First-principles data

Compound  Symmetry  Theory  Result
Na4PdIn3O8  C2/m  DFT (r2SCAN)  largest sphere-integrated spin magnetisation 0.53 μ_B
ScTiSe3  C2/m  DFT (r2SCAN)  largest sphere-integrated spin magnetisation 0.72 μ_B
YMn2S4  P-1  DFT (r2SCAN)  largest sphere-integrated spin magnetisation 4.17 μ_B; energy difference E_non-AM − EAM between the most stable non-altermagnetic and altermagnetic orders -19 meV per magnetic atom
In5Co2Mg4  P2/m  DFT (r2SCAN)  largest sphere-integrated spin magnetisation 1.61 μ_B
FeNa3B4O9  P2_1/m  r2SCAN+U  largest sphere-integrated spin magnetisation 3.79 μ_B
Mn2Hf3Si3  Cmcm  DFT (r2SCAN)  largest sphere-integrated spin magnetisation 2.74 μ_B; energy difference E_non-AM − EAM between the most stable non-altermagnetic and altermagnetic orders -36 meV per magnetic atom
Ti2Zr3Sc  P-62m  DFT (r2SCAN)  largest sphere-integrated spin magnetisation 1.00 μ_B; mean spin-splitting energy over the uppermost 1 eV of the occupied bands 0.010 eV; average spin splitting in the lowest 1 eV of unoccupied states 0.010 eV; largest transport spin polarization 0.0 %; energy difference E_non-AM − EAM between the most stable non-altermagnetic and altermagnetic orders 25 meV per magnetic atom
SnPtU  F-43m  DFT (r2SCAN)  largest sphere-integrated spin magnetisation 2.02 μ_B
Cu3AgF9  P2_1  r2SCAN+U  largest sphere-integrated spin magnetisation 1.18 μ_B; energy difference E_non-AM − EAM between the most stable non-altermagnetic and altermagnetic orders -4.4 meV per magnetic atom
Zr5FeAu2  Pbam  DFT (r2SCAN)  largest sphere-integrated spin magnetisation 0.38 μ_B; mean spin-splitting energy over the uppermost 1 eV of the occupied bands 0.015 eV; average spin splitting in the lowest 1 eV of unoccupied states 0.024 eV; largest transport spin polarization 6 %
Sc5CoGa2  Pbam  DFT (r2SCAN)  largest sphere-integrated spin magnetisation 1.34 μ_B; mean spin-splitting energy over the uppermost 1 eV of the occupied bands 0.037 eV; average spin splitting in the lowest 1 eV of unoccupied states 0.028 eV; largest transport spin polarization 27 %; energy difference E_non-AM − EAM between the most stable non-altermagnetic and altermagnetic orders 1.1 meV per magnetic atom
SnScBa  P4/nmm  DFT (r2SCAN)  largest sphere-integrated spin magnetisation 0.47 μ_B
potassium manganese phosphate  P-1  r2SCAN+U  largest sphere-integrated spin magnetisation 4.12 μ_B
Bi5MnZr10  I422  DFT (r2SCAN)  largest sphere-integrated spin magnetisation 3.77 μ_B
Cr6C3N  C2/m  DFT (r2SCAN)  largest sphere-integrated spin magnetisation 1.91 μ_B
PdMnTe4  C2/m  r2SCAN+rVV10  largest sphere-integrated spin magnetisation 3.70 μ_B
Ta2MnFe  Fm-3m  DFT (r2SCAN)  largest sphere-integrated spin magnetisation 1.54 μ_B
Sc2CoAs2  P63/mmc  DFT (r2SCAN)  largest sphere-integrated spin magnetisation 1.16 μ_B
Al4NiCe  Cmcm  DFT (r2SCAN)  largest sphere-integrated spin magnetisation 0.79 μ_B
RuMg2Li3O6  C2/m  DFT (r2SCAN)  largest sphere-integrated spin magnetisation 1.63 μ_B
CuFe3Sb8  P2/m  DFT (r2SCAN)  largest sphere-integrated spin magnetisation 2.10 μ_B
niobium tetrafluoride  I4/mmm  r2SCAN+rVV10  largest sphere-integrated spin magnetisation 0.41 μ_B
USc3Tl4Se8  R-3m  r2SCAN+rVV10  largest sphere-integrated spin magnetisation 2.49 μ_B
Ca6CrN5  P63/mcm  DFT (r2SCAN)  largest sphere-integrated spin magnetisation 0.77 μ_B